ordered Hf0.75Zr0.25O2 (space group P-1) (P-1 order with 46% unlike pairs) was studied in MACE-MPA-0 (machine-learned potential), where its Hill shear modulus equals 88.69 GPa, its Young's modulus (Voigt–Reuss–Hill average) equals 232.2 GPa, its ω_max(Γ) of the simulation cell equals 711.8 cm-1, its ΔE relative to the P1 ordered structure (50% unlike pairs) equals 0.280 meV/atom, its polycrystalline Poisson's ratio ν (Hill average) equals 0.309 and its longitudinal wave speed cL in a polycrystal equals 6.046 km s⁻¹.
Within PET-OMat-S (machine-learned potential), AlMoCo4 (space group F-43m) is found to have a Hill shear modulus of 84.79 GPa, a Young's modulus (Voigt–Reuss–Hill average) of 223.9 GPa, a single-crystal elastic constant C11 of 292.4 GPa, a single-crystal elastic constant C12 of 164.8 GPa, a single-crystal elastic constant C44 of 102.6 GPa and a polycrystalline Poisson's ratio ν (Hill average) of 0.320.